{"compound": "Hg3Sn2Se2Te3", "space_group": "Imm2", "method": "LDA", "density of electronic states g(E) within roughly 0.2 eV on either side of the Fermi level [states/eV per atom]": 0.279}
{"compound": "CuNiRu", "space_group": "Imm2", "system": "at 7.5 GPa", "method": "r²SCAN", "first-shell Ni bond distance (max.) [Å]": 2.605, "ΔV/V0 [%]": -2.977}
{"compound": "CuNiCo2", "space_group": "P2_1/m", "method": "EAM (force field)", "compression modulus [GPa]": 167}
{"compound": "BiLaRb2S4", "space_group": "P2/m", "system": "at 1 GPa", "method": "HSE06", "first-shell Bi bond distance (max.) [Å]": 2.855, "ΔV/V0 [%]": -2.325}
{"compound": "W3TaS7Te", "space_group": "P3m1", "system": "+3% uniaxial strain along [11-20]", "method": "r²SCAN+D3(BJ)", "average volume per atom [Å³/atom]": 19.5}
{"compound": "Ti3TaC3", "space_group": "Cmcm", "system": "+0.8% biaxial strain in the (010) plane", "method": "GFN1-xTB (tight binding)", "average volume per atom [Å³/atom]": 10.6}
{"compound": "chalcopyrite CdSiAs2", "space_group": "I-42d", "system": "at 1 GPa", "method": "MACE-MPA-0 (machine-learned potential)", "average volume per atom [Å³/atom]": 24.4}
{"compound": "AlNaSiO4", "space_group": "I-4", "method": "HSE06+BSE", "Eb (lowest direct exciton) [eV]": 1.266, "589 nm refractive index with excitonic contributions included": 1.572, "measured": "AlNaSiO4 (nepheline, P63): refractive index 1.542 (at 589 nm)"}